Simulation summary

| crystal | case | method | remark | ε(0/-1) − E_VBM, Si [eV] |
|---|---|---|---|---|
| a Si dangling bond (backed by three Si) near the interface of SiO2 on Si(001) under 1.5% biaxial compression | 0.9 Å into the Si from interface 2 | TASK | one site in one model; the same calculation in HSE06 failed its lab check | 0.62 |